- orthorhombic Cu₂MnGeSe₄: r²SCAN magnetic moment 0.00 μB/atom
- orthorhombic MgV₂O₅ in Cmcm: HSE calculated least direct gap 3.86 eV
- tetragonal ordered Zr₀.₇₅Ti₀.₂₅O₂ in I4̄2m, face: (1 1 2): r2SCAN+rVV10 mean surface energy of the equilibrium shape 1.64 J/m², share of the equilibrium shape on its main form of face 31 %, flatness of the equilibrium shape 1.08, elongation of the equilibrium shape 1, sphericity of the equilibrium shape 0.96, formation energy of a 5 nm particle -3.540 eV per atom
- tetragonal HfZn₂Ge in P4/mmm: r²SCAN volume 16.0 Å³/atom
- Mo3Zn3N in Fd-3m, interstitial Ga: r²SCAN change of the cell's net moment with one Ga atom added 0.00 μB
- CdZn2Te3 in Imm2: r²SCAN magnetic moment 0.00 μB/atom
- cubic LaY₃O₆ in Ia3̄, (111) face: r²SCAN surface energy 0.93 J/m2
- orthorhombic Gd₂Rh₂Pb in Cmmm: r2SCAN+rVV10 density 10.80 g/cm³, energy above competing phases 19 meV/atom, cohesive energy 5.39 eV/atom, states at Fermi level 0.61 per eV per atom